trigonal Pt-Ag compound Pt2Ag (P-3m1, No. 164) / optB86b-vdW / total magnetic moment per atom: 0.00 μB per atom